First-principles data

r2SCAN+rVV10 run on KTaO3 [R-3], (11-20) surface, 10.9 Å film finished: electron affinity χ = 1.95 eV
DFT-PBEsol run on TiPtNiZn [I-4m2], Hf substituting for Ti, 1 in 8 finished: substitutional energy = 0.03 eV
DFT-HSE06 run on TlCuZrSe3 [Cmcm], (110) surface, 7.4 Å film finished: nearest-neighbor distance averaged over all atoms = 2.534 angstrom, distance between the top and bottom atomic planes of the slab = 6.328 angstrom, closest atom–atom distance = 2.326 angstrom
DFT-r2SCAN run on CaH2PbO2Br2 [Cm, no. 8] finished: length of lattice vector a = 11.49 angstrom, b = 3.938 angstrom, unit cell dimension c = 7.366 angstrom, D_calc = 4.986 g/cm3, nearest-neighbor distance averaged over all atoms = 1.771 angstrom, lattice parameter β (conventional cell) = 118.2 °